Task: estimate the r2SCAN+rVV10 result for GaAl2Sb3 (Cc).
Answer: cell volume per atom 28.9 Å^3/atom

Q: What does r2SCAN+U give for NiBaO3 (R32)?
A: The total magnetic moment per atom is 0.00 μB per atom.

Task: estimate the HSE06 hybrid DFT result for AuLa2Rb3S4 (P2_1/m).
Answer: calculated VBM–CBM gap 1.31 eV

Task: estimate the r2SCAN+rVV10 result for Rb3Mg3CH3Br8 (Ama2).
Answer: hole polaron level above the VBM 2.90 eV and stabilisation energy of the self-trapped hole relative to the delocalised hole 1.27 eV

Q: What does r2SCAN meta-GGA give for ZnAg4Ca3As4S12 (R3)?
A: The elastic shear modulus is 9 GPa and the modulus of elasticity is 23 GPa.

Q: What does r2SCAN meta-GGA give for NiRhO3 (R3c)?
A: The D_calc is 7.10 g/cc, the cohesive energy is 4.74 eV atom⁻¹ and the DOS at the Fermi level is 0.196 per eV per atom.

Q: What does r2SCAN meta-GGA give for SrO2 (Pa-3)?
A: The calculated minimum direct energy gap is 3.64 eV.

Q: What does r2SCAN meta-GGA give for TaGaYBaN3 (Cmcm)?
A: The total magnetic moment per atom is 0.00 μB per atom.

Task: estimate the r2SCAN meta-GGA result for Pt3Ni5 (P2/m).
Answer: formation enthalpy -0.10 eV atom⁻¹

Q: What does HSE06 hybrid DFT give for TbNdCs2Te4 (P2/c) (remark: 4f levels left out)?
A: The calculated VBM–CBM gap is 1.94 eV.

Q: What does r2SCAN meta-GGA give for Fe7Co16BeSn7P (I4mm)?
A: The cell volume per atom is 12.8 Å^3/atom.

Task: estimate the r2SCAN+rVV10 result for antifluorite Rh2As.
Answer: elastic shear modulus 83 GPa and modulus of elasticity 220 GPa

Q: What does r2SCAN+rVV10 give for BeZn3Te4(120) surface (Pmn2_1)?
A: The surface energy γ is 0.43 J/m².

Task: estimate the a learned potential, on a structure that the potential relaxed and DFT didn't result for Sn2Ir2MgGe2 (R-3m).
Answer: volume of the MLFF-optimized structure without DFT optimization 17.70 Å^3/atom, MLFF formation energy E_form of the MLFF-optimised structure without DFT re-optimisation -0.205 eV atom⁻¹ and machine-learned force field energy above the hull of competing phases (MLFF-optimised geometry, not optimised by DFT) 165 meV/atom

Task: estimate the HSE06 hybrid DFT result for SnAl2ZnN4 (I-4).
Answer: calculated minimum direct energy gap 3.03 eV

Q: What does r2SCAN+U give for Mn6BaO12 (C2/m)?
A: The total magnetic moment per atom is 0.00 μB per atom.

Q: What does r2SCAN meta-GGA give for the (11-1) surface of TlBa2SbO6 (C2/m)?
A: The surface energy γ is 1.07 J/m².

Task: estimate the HSE06 hybrid DFT result for W2Na2O7 (P2_1/c).
Answer: calculated VBM–CBM gap 3.65 eV

Task: estimate the r2SCAN+rVV10, with faces that a learned potential relaxed and DFT didn't result for Al4CuP7 (I4_1/a).
Answer: 5 nm particle formation energy from slabs optimized with a machine learning potential rather than DFT -0.270 eV atom⁻¹

Q: What does r2SCAN meta-GGA give for Zr14CsS12 (Cmmm)?
A: The total magnetic moment per atom is 0.00 μB per atom.

Q: What does r2SCAN meta-GGA give for NiHfH3 (Cmcm)?
A: The total magnetic moment per atom is 0.00 μB per atom.

Q: What does r2SCAN meta-GGA give for Sc7O6N2 (Fm-3m)?
A: The total magnetic moment per atom is 0.00 μB per atom.

Task: estimate the r2SCAN meta-GGA result for Sn16In15AgO56 (R-3m).
Answer: formation enthalpy -1.70 eV atom⁻¹

Q: What does r2SCAN meta-GGA give for danburite (CaSi2B2O8)?
A: The D_calc is 2.99 g/cc and the cohesive energy is 6.57 eV atom⁻¹.
When CaSi2B2O8 (Pnma) is measured, the density is 3 g/cm³ (danburite, single crystal).